{"formula": "Bi₃Se₄", "sg": "R-3m", "case": "antimony-on-bismuth substitution (site 1 of 2), 1 out of 12", "xc": "PET-OMat-S (machine-learned potential)", "remark": "doubtful: it includes the strain energy of another functional's geometry", "substitution energy E_sub [eV]": 0.25}
{"formula": "rock-salt thorium nitride", "case": "sulfur-on-nitrogen substitution, 1 out of 16", "xc": "r²SCAN", "remark": "doubtful", "substitution energy E_sub [eV]": 0.09}
{"formula": "lead difluoride", "sg": "R-3m", "case": "selenium-on-fluorine substitution, 1-in-16 doping, with -3% equibiaxial strain parallel to (111)", "xc": "GGA-PBEsol", "substitution energy E_sub [eV]": 5.71}
{"formula": "NbMoSe4", "sg": "P-6m2", "case": "W substituting for Mo, 1 in 4", "xc": "MACE-MPA-0 (machine-learned potential)", "remark": "doubtful: it includes the strain energy of another functional's geometry", "substitution energy E_sub [eV]": 0.37}
{"formula": "CSi₃", "sg": "P-4m2", "case": "phosphorus-on-carbon substitution, 1 out of 8", "xc": "DFT-LDA", "remark": "doubtful: it includes the strain energy of another functional's geometry", "substitution energy E_sub [eV]": -1.15}
{"formula": "Ga₂InP₃", "sg": "Cm", "case": "arsenic-on-phosphorus substitution (next to 3 Ga and 1 In), -3.6% (11-20) biaxial strain ({110} of the parent cubic lattice), 1 out of 12 replaced", "xc": "r²SCAN", "substitution energy E_sub [eV]": 0.13}
{"formula": "BScSe₃", "sg": "I-4m2", "case": "cobalt-on-boron substitution, at a (001) biaxial strain of -1.5% (ordered structure's axes), site fraction 1/5", "xc": "SevenNet-0 (machine-learned potential)", "substitution energy E_sub [eV]": -0.34}
{"formula": "CGeSi₂", "sg": "P3m1", "case": "nitrogen-on-carbon substitution (site 3 of 4), 1 out of 12", "xc": "PET-MAD-S 1.6 (machine-learned potential)", "substitution energy E_sub [eV]": -0.08}